Simulation summary

Y₂SiSe (R3̄m)
functional: DFT-HSE06
electronic density of states near the Fermi level (within about 0.2 eV): 0.138 states/eV per atom

Ti₃GaC (Cmcm), -2.4% uniaxial strain along [001]
functional: DFT (LDA)
electronic density of states near the Fermi level (within about 0.2 eV): 0.726 states/eV per atom

Pd₃Cu₂Ge (Cmmm)
functional: DFT-HSE06
electronic density of states near the Fermi level (within about 0.2 eV): 0.206 states/eV per atom

cobalt aluminide (Pmmn)
functional: DFT-PBEsol
electronic density of states near the Fermi level (within about 0.2 eV): 0.867 states/eV per atom
mean carrier speed at the Fermi energy: 2.097 10⁵ m/s
spin polarization near EF: -9.00 %
largest atomic spin magnetic moment: 0.109 μB

Ti2Pt3 (C2/m)
functional: DFT-PBEsol
electronic density of states near the Fermi level (within about 0.2 eV): 0.834 states/eV per atom
VRH shear modulus G: 86.45 GPa
Hill Young's modulus EH: 229.9 GPa
polycrystalline Poisson's ratio ν (Hill average): 0.330
polycrystalline longitudinal elastic wave velocity vl: 4.759 km s⁻¹
isotropic aggregate VS: 2.399 km s⁻¹

PtNi₂Ge₃ (P4/mmm)
functional: DFT (LDA)
electronic density of states near the Fermi level (within about 0.2 eV): 0.483 states/eV per atom

Hf₂TiN₃ (I4/mmm)
functional: DFT-PBEsol
electronic density of states near the Fermi level (within about 0.2 eV): 0.329 states/eV per atom
Drude plasma energy ħω_p averaged over directions: 7.166 eV
unscreened plasma energy in the basal plane: 8.247 eV
Drude plasma energy ħω_p along the c axis: 4.248 eV
ρ × λ (directional average): 7.945 10⁻¹⁶ Ω m²
ρλ perpendicular to the c-axis: 6.210 10⁻¹⁶ Ω m²

YFe2Ga2C (P4/mmm), +3% biaxial strain in the (001) plane, other dimensions held
functional: DFT-HSE06
electronic density of states near the Fermi level (within about 0.2 eV): 0.271 states/eV per atom
E_strained − E_unstrained: 33.14 meV atom⁻¹
average in-plane stress (σxx + σyy)/2 (tensile > 0): 12.31 GPa

Pt₂AgCu (P4mm)
functional: DFT-PBEsol
electronic density of states near the Fermi level (within about 0.2 eV): 0.840 states/eV per atom
mean carrier speed at the Fermi energy: 4.121 10⁵ m/s
VRH shear modulus G: 68.42 GPa
Hill Young's modulus EH: 184.5 GPa
C11: 331.2 GPa
C12: 124.8 GPa

Gd₃GaO (Pm3̄m)
functional: DFT-HSE06
remark: not the ground state
electronic density of states near the Fermi level (within about 0.2 eV): 0.461 states/eV per atom
spin polarization near EF: 39.25 %
VRH shear modulus G: 26.23 GPa
Hill Young's modulus EH: 70.79 GPa
C11: 121.6 GPa
C12: 56.60 GPa

TaN2F4 (P-1), +1.5% uniaxial strain along [001]
functional: HSE12s
electronic density of states near the Fermi level (within about 0.2 eV): 0.700 states/eV per atom

Sn₃SSe₃Te₂ (P3m1)
functional: rev-vdW-DF2
electronic density of states near the Fermi level (within about 0.2 eV): 0.353 states/eV per atom

NbW (Pm3̄m)
functional: DFT-HSE06
electronic density of states near the Fermi level (within about 0.2 eV): 0.609 states/eV per atom
mean carrier speed at the Fermi energy: 8.015 10⁵ m/s

La₆InSn₃ (Pmm2)
functional: vdW-DF-cx
remark: doubtful
electronic density of states near the Fermi level (within about 0.2 eV): 1.141 states/eV per atom

Mg3Cu2Ag3 (P-62m), on the lattice of Mg3Pd2Ag3
functional: AM05
electronic density of states near the Fermi level (within about 0.2 eV): 0.320 states/eV per atom

NbTa₂Mo₃ (Amm2)
functional: DFT-HSE06
electronic density of states near the Fermi level (within about 0.2 eV): 0.567 states/eV per atom

Ti₃GaAl₂ (Cmmm)
functional: TM
electronic density of states near the Fermi level (within about 0.2 eV): 0.801 states/eV per atom

In₂AlGaN₃Sb (Cm), on the lattice of In2AlGaN3As
functional: DFT-PBEsol
electronic density of states near the Fermi level (within about 0.2 eV): 0.200 states/eV per atom

TaFeIr₂ (I4̄m2)
functional: WC
remark: not the ground state
electronic density of states near the Fermi level (within about 0.2 eV): 1.115 states/eV per atom
mean carrier speed at the Fermi energy: 2.451 10⁵ m/s
spin polarization near EF: 2.52 %
largest atomic spin magnetic moment: 2.130 μB

La₂CoSn (R3m)
functional: DFT-HSE06
electronic density of states near the Fermi level (within about 0.2 eV): 0.849 states/eV per atom
mean carrier speed at the Fermi energy: 2.271 10⁵ m/s

Na₂Rh (Fm3̄m)
functional: WC+SOC
electronic density of states near the Fermi level (within about 0.2 eV): 2.034 states/eV per atom
mean carrier speed at the Fermi energy: 1.015 10⁵ m/s
largest atomic spin magnetic moment: 0.591 μB

AgZnGaAl₂ (I4mm)
functional: DFT (LDA)
electronic density of states near the Fermi level (within about 0.2 eV): 0.265 states/eV per atom

Sc₂Ag₂C (R3̄m)
functional: DFT-HSE06
electronic density of states near the Fermi level (within about 0.2 eV): 0.315 states/eV per atom

LaPtAlSi₂ (I4mm)
functional: DFT-HSE06
electronic density of states near the Fermi level (within about 0.2 eV): 0.274 states/eV per atom